Simulation summary

Crystal; Space group; Functional; Result
C9H12OS5; P-1, #2; r2SCAN+rVV10; "elastic constant C11 30.6 GPa; elastic constant C12 8.9 GPa; elastic constant C13 7.1 GPa; elastic constant C22 14.7 GPa; elastic constant C23 9.0 GPa; elastic constant C33 21.1 GPa"
Al2ScY2; P4/mbm, #127; DFT-r2SCAN; "elastic constant C11 117 GPa; elastic constant C12 33.4 GPa; elastic constant C13 51.9 GPa; elastic constant C33 85.4 GPa; elastic constant C44 61.5 GPa; elastic constant C66 54.6 GPa"
Ga2Co3Fe3; Pmmm, #47; DFT-r2SCAN; "elastic constant C44 146 GPa; elastic constant C55 149 GPa; elastic constant C66 41.0 GPa"
C8H12Cu2O8P2; P21/c, #14; r2SCAN+rVV10; "elastic constant C11 77.8 GPa; elastic constant C12 14.0 GPa; elastic constant C13 12.5 GPa; elastic constant C22 65.0 GPa; elastic constant C23 26.8 GPa; elastic constant C33 52.6 GPa"